Simulation summary

crystal	symmetry	functional	result
Nb4GaSiC2	P-6m2	DFT-r2SCAN	electrons per atom (filled shells, Si 3p) 2.7; band centre from the Fermi level (filled shells, Si 3p) -3.28 eV; electrons per atom (filled shells, C 2p) 3.1; band centre from the Fermi level (filled shells, C 2p) -4.62 eV
Sr2ScPd4Sn3	P-4m2	DFT-r2SCAN	electrons per atom (filled shells, Sc 3d) 1.7; band centre from the Fermi level (filled shells, Sc 3d) -2.02 eV; electrons per atom (filled shells, Pd 4d) 9.4; band centre from the Fermi level (filled shells, Pd 4d) -3.30 eV; electrons per atom (filled shells, Sn 5s) 1.5; band centre from the Fermi level (filled shells, Sn 5s) -7.61 eV
Ba2CuO2I	P21/m	r2SCAN+rVV10	electrons per atom (filled shells, Ba 5p) 5.9; band centre from the valence band top (filled shells, Ba 5p) -11.86 eV; electrons per atom (filled shells, Cu 3d) 9.5; band centre from the valence band top (filled shells, Cu 3d) -1.38 eV; electrons per atom (filled shells, O 2p) 5.3; band centre from the valence band top (filled shells, O 2p) -2.51 eV
bandylite (Cu[B(OH)4]Cl)	-	r2SCAN+U	electrons per atom (filled shells, Cu 3d) 9.2; band centre from the valence band top (filled shells, Cu 3d) -3.39 eV; electrons per atom (filled shells, H 1s) 0.4; band centre from the valence band top (filled shells, H 1s) -6.69 eV; electrons per atom (filled shells, B 2p) 1.0; band centre from the valence band top (filled shells, B 2p) -6.46 eV
CaLaFeSbO6	P1	r2SCAN+U	electrons per atom (filled shells, Sb 5s) 0.7; band centre from the valence band top (filled shells, Sb 5s) -9.35 eV; electrons per atom (filled shells, Sb 5p) 1.0; band centre from the valence band top (filled shells, Sb 5p) -6.10 eV; electrons per atom (filled shells, O 2p) 5.1; band centre from the valence band top (filled shells, O 2p) -3.71 eV
Y2SnSb	Cmcm	r2SCAN+rVV10	electrons per atom (filled shells, Y 4d) 2.1; electrons per atom (filled shells, Sn 5s) 1.4; band centre from the Fermi level (filled shells, Sn 5s) -7.56 eV; electrons per atom (filled shells, Sn 5p) 2.9; band centre from the Fermi level (filled shells, Sn 5p) -2.38 eV; electrons per atom (filled shells, Sb 5s) 1.5
SrNi5Sb3	Cmcm	DFT-r2SCAN	electrons per atom (filled shells, Ni 3d) 9.0; band centre from the Fermi level (filled shells, Ni 3d) -1.88 eV; electrons per atom (filled shells, Sb 5s) 1.6; band centre from the Fermi level (filled shells, Sb 5s) -10.41 eV; electrons per atom (filled shells, Sb 5p) 3.9; band centre from the Fermi level (filled shells, Sb 5p) -4.07 eV
Y4Ga2S	C2/m	DFT-r2SCAN	electrons per atom (filled shells, Y 4d) 2.0; band centre from the Fermi level (filled shells, Y 4d) -2.02 eV; electrons per atom (filled shells, Ga 4s) 1.2; band centre from the Fermi level (filled shells, Ga 4s) -6.23 eV; electrons per atom (filled shells, Ga 4p) 2.5; band centre from the Fermi level (filled shells, Ga 4p) -1.67 eV
Mn4CoGaN2	P-6m2	DFT-r2SCAN	electrons per atom (filled shells, Mn 3d) 5.5; band centre from the Fermi level (filled shells, Mn 3d) -3.12 eV; electrons per atom (filled shells, Co 3d) 7.8; band centre from the Fermi level (filled shells, Co 3d) -2.11 eV; electrons per atom (filled shells, Ga 4s) 1.2; band centre from the Fermi level (filled shells, Ga 4s) -6.88 eV
Ru(CO)3(BF4)2·3H2O	R-3	r2SCAN+rVV10	electrons per atom (filled shells, C 2p) 2.1; band centre from the valence band top (filled shells, C 2p) -4.68 eV; electrons per atom (filled shells, O 2p) 4.6; band centre from the valence band top (filled shells, O 2p) -4.36 eV; electrons per atom (filled shells, F 2p) 5.6; band centre from the valence band top (filled shells, F 2p) -2.96 eV
In6GaSn5	Immm	DFT-r2SCAN	electrons per atom (filled shells, In 5s) 1.3; band centre from the Fermi level (filled shells, In 5s) -4.57 eV; electrons per atom (filled shells, In 5p) 1.6; band centre from the Fermi level (filled shells, In 5p) -3.84 eV; electrons per atom (filled shells, Ga 4s) 1.3; band centre from the Fermi level (filled shells, Ga 4s) -5.74 eV
Rb2Ir3NbO12	C2	DFT-r2SCAN	electrons per atom (filled shells, Rb 4p) 6.0; band centre from the Fermi level (filled shells, Rb 4p) -10.09 eV; electrons per atom (filled shells, Ir 5d) 6.1; band centre from the Fermi level (filled shells, Ir 5d) -5.13 eV; electrons per atom (filled shells, Nb 4d) 2.6; band centre from the Fermi level (filled shells, Nb 4d) -4.66 eV
In8Ga2Bi	C2/m	DFT-r2SCAN	electrons per atom (filled shells, Ga 4p) 1.9; band centre from the Fermi level (filled shells, Ga 4p) -3.66 eV; electrons per atom (filled shells, Bi 6s) 1.8; band centre from the Fermi level (filled shells, Bi 6s) -10.64 eV; electrons per atom (filled shells, Bi 6p) 2.9; band centre from the Fermi level (filled shells, Bi 6p) -2.56 eV
Y3Cu4Sn2Si2	Immm	DFT-r2SCAN	electrons per atom (filled shells, Sn 5p) 3.3; band centre from the Fermi level (filled shells, Sn 5p) -2.84 eV; electrons per atom (filled shells, Si 3p) 3.2; band centre from the Fermi level (filled shells, Si 3p) -3.06 eV
Bi2Sn2Te5	P-3m1	r2SCAN+rVV10	electrons per atom (filled shells, Bi 6s) 2.0; band centre from the Fermi level (filled shells, Bi 6s) -11.68 eV; electrons per atom (filled shells, Bi 6p) 2.7; electrons per atom (filled shells, Sn 5s) 1.8; band centre from the Fermi level (filled shells, Sn 5s) -6.57 eV; electrons per atom (filled shells, Sn 5p) 2.1
Sc3CoGa	Fmmm	DFT-r2SCAN	electrons per atom (filled shells, Sc 3d) 1.9; band centre from the Fermi level (filled shells, Sc 3d) -1.66 eV; electrons per atom (filled shells, Co 3d) 7.9; band centre from the Fermi level (filled shells, Co 3d) -1.92 eV; electrons per atom (filled shells, Ga 4s) 1.2; band centre from the Fermi level (filled shells, Ga 4s) -6.71 eV
ZnMnF4	C2/c	r2SCAN+U	electrons per atom (filled shells, Zn 3d) 10; band centre from the valence band top (filled shells, Zn 3d) -4.37 eV; electrons per atom (filled shells, Mn 3d) 5.1; band centre from the valence band top (filled shells, Mn 3d) -1.74 eV; electrons per atom (filled shells, F 2p) 5.8; band centre from the valence band top (filled shells, F 2p) -4.13 eV
TiZnGa2	P4/mmm	DFT-r2SCAN	electrons per atom (filled shells, Ti 3d) 3.2; band centre from the Fermi level (filled shells, Ti 3d) -2.00 eV; electrons per atom (filled shells, Zn 3d) 9.9; band centre from the Fermi level (filled shells, Zn 3d) -7.98 eV; electrons per atom (filled shells, Ga 4s) 1.2; band centre from the Fermi level (filled shells, Ga 4s) -7.23 eV
Sc2HfN3	P-3m1	DFT-r2SCAN	electrons per atom (filled shells, Sc 3d) 1.5; band centre from the Fermi level (filled shells, Sc 3d) -4.07 eV; electrons per atom (filled shells, Hf 5d) 2.2; band centre from the Fermi level (filled shells, Hf 5d) -4.90 eV; electrons per atom (filled shells, N 2p) 4.2; band centre from the Fermi level (filled shells, N 2p) -4.64 eV
ScNi6Ge4	P-6m2	DFT-r2SCAN	electrons per atom (filled shells, Sc 3d) 1.9; band centre from the Fermi level (filled shells, Sc 3d) -2.48 eV; electrons per atom (filled shells, Ni 3d) 8.9; band centre from the Fermi level (filled shells, Ni 3d) -2.34 eV; electrons per atom (filled shells, Ge 4s) 1.5; band centre from the Fermi level (filled shells, Ge 4s) -9.77 eV
Ti3CuAl2N	Fd-3m	DFT-r2SCAN	electrons per atom (filled shells, N 2p) 4.1; band centre from the Fermi level (filled shells, N 2p) -4.93 eV
Hf2ZrIr3	Cmmm	DFT-r2SCAN	electrons per atom (filled shells, Hf 5d) 2.9; band centre from the Fermi level (filled shells, Hf 5d) -3.65 eV; electrons per atom (filled shells, Zr 4d) 2.9; band centre from the Fermi level (filled shells, Zr 4d) -3.23 eV; electrons per atom (filled shells, Ir 5d) 8.0; band centre from the Fermi level (filled shells, Ir 5d) -3.51 eV
Nb3WB4	Pm	DFT-r2SCAN	electrons per atom (filled shells, Nb 4d) 4.1; band centre from the Fermi level (filled shells, Nb 4d) -3.46 eV; electrons per atom (filled shells, W 5d) 4.8; band centre from the Fermi level (filled shells, W 5d) -3.69 eV; electrons per atom (filled shells, B 2p) 2.5; band centre from the Fermi level (filled shells, B 2p) -4.85 eV
ordered Zr0.5Ti0.5As	P-6m2	DFT-r2SCAN	electrons per atom (filled shells, As 4p) 3.8; band centre from the Fermi level (filled shells, As 4p) -3.76 eV
Ba5Sn2As	I4/mcm	DFT-r2SCAN	electrons per atom (filled shells, Ba 5p) 6.0; band centre from the Fermi level (filled shells, Ba 5p) -14.52 eV; electrons per atom (filled shells, Sn 5s) 1.7; band centre from the Fermi level (filled shells, Sn 5s) -6.92 eV; electrons per atom (filled shells, Sn 5p) 4.1; band centre from the Fermi level (filled shells, Sn 5p) -1.53 eV
LaYPtZn	Amm2	DFT-r2SCAN	electrons per atom (filled shells, Pt 5d) 9.0; band centre from the Fermi level (filled shells, Pt 5d) -3.40 eV; electrons per atom (filled shells, Zn 3d) 9.9; band centre from the Fermi level (filled shells, Zn 3d) -7.41 eV
ZnFeIrO6	P-31c	r2SCAN+U	electrons per atom (filled shells, Zn 3d) 9.9; band centre from the valence band top (filled shells, Zn 3d) -5.01 eV; electrons per atom (filled shells, Fe 3d) 5.6; band centre from the valence band top (filled shells, Fe 3d) -6.03 eV; electrons per atom (filled shells, Ir 5d) 6.1; band centre from the valence band top (filled shells, Ir 5d) -5.08 eV
BiInSe2	R3m	r2SCAN+rVV10	electrons per atom (filled shells, Se 4p) 4.5; band centre from the valence band top (filled shells, Se 4p) -3.10 eV
Na3Tb2TmS6	C2/m	DFT-r2SCAN	electrons per atom (filled shells, Tb 5d) 1.8; electrons per atom (filled shells, Tm 5d) 1.8; electrons per atom (filled shells, S 3p) 4.9; band centre from the valence band top (filled shells, S 3p) -1.55 eV
PuNbO6	R-3	r2SCAN+U	electrons per atom (filled shells, O 2p) 4.5; band centre from the valence band top (filled shells, O 2p) -2.16 eV
RbK2PaS4	P2/m	r2SCAN+rVV10	electrons per atom (filled shells, Rb 4p) 6.0; band centre from the valence band top (filled shells, Rb 4p) -9.64 eV; electrons per atom (filled shells, K 3p) 6.0; band centre from the valence band top (filled shells, K 3p) -13.18 eV; electrons per atom (filled shells, Pa 6d) 2.7; electrons per atom (filled shells, Pa 5f) 1.7
LaYAg4	Cmmm	DFT-r2SCAN	electrons per atom (filled shells, La 5d) 2.6; band centre from the Fermi level (filled shells, La 5d) -2.24 eV; electrons per atom (filled shells, La 4f) 0.1; band centre from the Fermi level (filled shells, La 4f) -2.52 eV; electrons per atom (filled shells, Y 4d) 2.1; band centre from the Fermi level (filled shells, Y 4d) -2.10 eV